Calculated properties

- TiCl<sub>4</sub> on (2×2)-reconstructed GaAs(100) with one H per surface As dimer, associative (non-dissociative) adsorption at 0.78 nm⁻²: HSE06-D3//r2SCAN+rVV10 (remark: not checked against measurements) adsorption energy (negative if bound) -1.08 eV
- Ti(NMe2)4 adsorbed on Si(100)-(2×1), with one F on each dimer atom, associative (non-dissociative) adsorption at 0.85 nm⁻²: HSE06-D3//r2SCAN+rVV10 (remark: not checked against measurements; partly dissociated, with a bond stretched by over 18%; at best metastable, as a reacted form is lower in r2SCAN+rVV10) adsorption energy (negative if bound) -1.22 eV